Computed values

Calculations on Pd$_8$Al$_2$B (space group C2/m) with r2SCAN yield a magnitude of the B quadrupole coupling constant of 1.17 MHz and a frequency of the uppermost B NQR line of 0.607 MHz.